DFT results

At the PBEsol ΔSCF on r2SCAN+rVV10 geometries level, a C atom (bonded to H and 2 C; C-C 1.39 Å) of intact adsorbed pyridine on GaN(10-10) (clean surface) (θ = 1.01 nm⁻²) (remark: its lab check passed, but had no case like this; less sure, as electrons probably drifted into a level that the hole pulls down) shows a core-level C 1s binding energy (from the vacuum level of the adsorbate-free surface, calibrated to one measured line) of 291.25 eV.
According to BEEF-vdW on rescaled rev-vdW-DF2 geometries, Nb in place of one Si atom 4.5 Å below the Si-terminated IrSi(011) surface (axes b < a < c) (remark: the same calculation in rev-vdW-DF2 missed its lab check on pure metals; a whole plane shifted sideways, so it may depend on the slab's size) has a substitution energy (Nb taken from solid Nb, Si returned to solid Si) of 1.27 eV.
According to r2SCAN+rVV10, wurtzite-type AlN with zinc substituted on 16.7% and silicon on 16.7% of the cation sites (ε = +3% (biaxial), (0001) film, Al32Zn8Si8N48 SQS supercell, collective wurtzite-to-wurtzite inversion via the layered-hexagonal geometry) (remark: this method missed its lab check; real films switch at far lower fields) has an intrinsic coercive field from the path's steepest slope (forward) of 31.3 MV/cm and an intrinsic coercive field from the path's steepest slope (backward) of 31.4 MV/cm.
At the ωB97M-V/C-PCM//B3LYP-D4 level, the reaction of HF with Ti(OH)3–OTi(OH)3 (model compound for TiO2) that cleaves the Ti–O linkage in aqueous solution (1 M etchant, no further explicit water, pathway beginning with the metal binding the incoming group) (remark: this method missed its lab check; the metal has fewer neighbors than in many solids, so may react far more easily than its film; the metal may hold too few waters; ωB97M-V's barriers on metals are below measured ones; forms with a further bridge, which can be much lower, were left out) shows a Gibbs energy barrier at 25 °C (largest rise from the reactants or any minimum reached first) of 85.8 kJ/mol and a log10 of the Eyring rate per bond in s⁻¹ (25 °C, 1 mol/L of etchant) of -2.2.
At the r2SCAN+rVV10 level, ZrO2 (polar orthorhombic, No. 29) doped with Zn and Mo on 6.25% and 6.25% of the cation sites respectively (fully relaxed, single Zr28Zn2Mo2O64 SQS) shows a mean Born effective charge of Zn of 2.61 e, a mean Born effective charge of Zr of 5.41 e, a mean Born effective charge of Mo of 6.41 e and a mean Born effective charge of O of -2.65 e.
At the r2SCAN+rVV10 level, a loss peak (mostly the antisymmetric deformation of CH3 bonded to C) in the infrared difference spectrum (after less before, reacting groups only, field normal to the surface, 20 cm-1 line width) of the step Et* → CH2=CH2* + H* (earlier: Et is adsorbed alone) on clean Ru(0001) (supercell cross-section 1.0 nm²) (remark: such values missed their lab check in r2SCAN+rVV10; the product may have lower forms) shows a harmonic wavenumber of 1463 cm-1.
According to BEEF-vdW on rescaled rev-vdW-DF2 geometries, H penetration into C49-TiSi2 through its Si-terminated (021) surface (axes a < c < b, the most weakly bound atom of an adsorbed layer of 9.8 H atoms/nm² (8 per cell), with the others left on the surface, from its most stable site up to 2.37 Å deep to that 2.37 to 4.73 Å deep) (remark: not checked against measurements; the real surface would probably be partly covered by its own adatoms; metastable, as a structure with another adatom moved lies lower; a lower minimum on the outer side makes the barrier from there higher; the saddle leads to a state with another adatom moved; not the effective barrier, as the route passes a lower minimum that would trap the atom) has an energy of the saddle point relative to the starting site (without zero-point energy) of 0.15 eV.
According to r2SCAN, substitutional Sn on W sites at the (114)[1-10] symmetric tilt grain boundary of C11b-WSi2 (solute swapped for a W atom 2.5 Å from the plane of the boundary, one per 0.82 nm² of boundary area) (remark: not checked against measurements) has a segregation energy from a substitutional site in bulk WSi2 (negative if bound) of -1.69 eV.
According to r2SCAN+rVV10, a substrate-free ZrO2 film with a thickness of 6 cation layers, cut parallel to the (100) plane of the polar Pca21 crystal (polar along c, 1×2 lateral cell, bare faces, 1 Be for Zr with 1 O vacancy per 51 Å², dopants in the innermost layers) (remark: not checked against measurements; the doped film is only metastable) has a mean change on doping in the bond vectors of cation layer 1 (counted from the surface, mean of both faces) of 0.17 Å, a mean change on doping in the bond vectors of cation layer 2 (counted from the surface, mean of both faces) of 0.23 Å and a mean change on doping in the bond vectors of cation layer 3 (counted from the surface, mean of both faces) of 0.40 Å.
According to r2SCAN molecular dynamics, the recoil ejection of Cu from the surface of Cu(100), with half a layer of Cl in fourfold hollows (c(2×2)) (kick along the outward normal to the Cu atom, which has 8 Cu-Cu and 2 Cu-Cl bonds to the surface and lies 1.66 Å below the highest atom, 1.01 nm² cell at 0 K, one trajectory after a recoil of 6.634 eV, the departing fragment being the kicked atoms with any ligands that hung on them, less any that have broken away) has a rise of the departing fragment (at 13.2 fs) of 0.58 Å, a rise of the departing fragment (at 24.2 fs) of 1.03 Å, a rise of the departing fragment (at 38.9 fs) of 1.56 Å, a rise of the departing fragment (at 51.82 fs) of 2.01 Å, a rise of the departing fragment (at 68.02 fs) of 2.55 Å and a rise of the departing fragment (at 85.64 fs) of 3.08 Å.
According to DD-r2SCAN, the Sb_Si–Si_i center in silicon-I (net magnetization 1 μB (q = 0), 0 μB (q = -1)) (remark: it has rearranged away from the named sites) has a transition level above valence band (0/-1) of 0.81 eV and a transition level below conduction band (0/-1) of 0.34 eV.
At the PBEsol level, tetragonal (P42/nmc) ZrO2 with N on 1.56% and H on 1.56% of the anion sites (Zr32O62NH supercell, cell shape and volume relaxed to zero stress) (remark: the same calculation in r2SCAN+rVV10 missed its lab check) shows a mean static permittivity (at fixed strain) of 49.9, a lowest principal static permittivity (at fixed strain) of 20.3, a middle principal static permittivity (at fixed strain) of 62.7 and a highest principal static permittivity (at fixed strain) of 66.7.